{"compound": "CuAu-ordered InGaP2", "measured": "Ga0.5In0.5P (alloy, F-43m): band gap = 1.9 eV (298 K, direct, random alloy (disordered Ga/In))", "method": "GW (G0W0@LDA)", "calculated band-gap energy [eV]": 1.5}